Compound	Space group	Method	Result	experiment
NaAuF<sub>6</sub>	R-3, rhombohedral	hybrid DFT (HSE06)	calculated least direct gap 4.68 eV; density 4.31 g/cm³	-
LuAlF<sub>6</sub>	Fm-3m, cubic	r2SCAN0	calculated least direct gap 10.78 eV; density 4.37 g/cm³; energy above competing phases 29 meV/atom	-
Li<sub>4</sub>CuCl<sub>5</sub>	P3m1, trigonal	hybrid DFT (HSE06)	calculated least direct gap 4.29 eV	-
Na5LiSi2O7	P1	hybrid DFT (HSE06)	calculated least direct gap 5.44 eV	-
YAlF<sub>6</sub>	R-3, rhombohedral	hybrid DFT (HSE06)	calculated least direct gap 9.87 eV	-
BaWON<sub>2</sub>	Cmc2<sub>1</sub>, orthorhombic	hybrid DFT (HSE06)	calculated least direct gap 1.82 eV	-
LiFeSnO4	Cmc21	r2SCAN+U	calculated least direct gap 2.05 eV	-
NaLiCoS<sub>2</sub>	P3m1, trigonal	hybrid DFT (HSE06)	calculated least direct gap 3.24 eV; density 2.79 g/cm³	-
La<sub>2</sub>GeCl<sub>2</sub>	R-3m, rhombohedral	r2SCAN+rVV10	calculated least direct gap 0.67 eV	-
elpasolite Cs<sub>2</sub>KInF<sub>6</sub>	Fm-3m, cubic	hybrid DFT (HSE06)	calculated least direct gap 8.03 eV	-
antifluorite Rb2Te	Fm-3m	DFT (PBE)	calculated least direct gap 2.07 eV	-
As<sub>2</sub>S<sub>3</sub>	P4<sub>1</sub>32, cubic	hybrid DFT (HSE06)	calculated least direct gap 3.42 eV	As2S3 (phase not stated): smallest direct gap 2.9 eV (single crystal, 10 K, strong direct-transition edge, optical absorption)
laurionite-type Pb(OH)I	-	r2SCAN+rVV10	calculated least direct gap 3.34 eV	-
Mn3Fe2Se6	P-3m1	hybrid DFT (HSE06)	calculated least direct gap 0.77 eV	-
K<sub>2</sub>Ag<sub>4</sub>Se<sub>3</sub>	C2/m, monoclinic	hybrid DFT (HSE06)	calculated least direct gap 0.75 eV; density 5.36 g/cm³; energy above competing phases -9 meV/atom	-
Cu<sub>2</sub>HgS<sub>2</sub>	Amm2, orthorhombic	hybrid DFT (HSE06)	calculated least direct gap 1.59 eV	-